Computed values

[SevenNet-l3i5 (machine-learned potential)] CsIF6 in R-3m (remark: without LO-TO splitting): top optical phonon = 512 cm⁻¹
[DFT-r2SCAN] BaSrBiTaO6 in R3: highest zone-centre vibration of the computed cell = 769.1 cm⁻¹, energy of mixing from Ba2BiTaO6 and Sr2BiTaO6 in the R-3 structure = 4.795 meV/atom
[BEEF-vdW] Sc4In2YN7 in R3m: calculated smallest direct gap = 1.429 eV
[DFT-PBEsol] BiAsTa2O8 in P-1: hole mass (harmonic mean over directions) = 1.244 m_e, shear modulus (Hill average) = 51.13 GPa, Young's modulus (Hill average) = 125.7 GPa, highest zone-centre vibration of the computed cell = 901.4 cm⁻¹, Poisson's ratio (Hill average) = 0.229, longitudinal speed of sound in a polycrystal = 4.235 km/s
[PET-OMat-S (machine-learned potential)] B4PAsSb2 in Pmm2: bulk modulus = 116 GPa
[DFT-PBEsol] WNiCu2 in P4mm: volume = 12.2 Å³ per atom
[optB88-vdW] Pt3Au5 in R-3m (remark: doubtful): density of states within about 0.2 eV of the Fermi level = 0.475 states/eV per atom
[PBEsol+D3(BJ)] ZnIn2SnO6 in R3: hole mass (harmonic mean over directions) = 1.912 m_e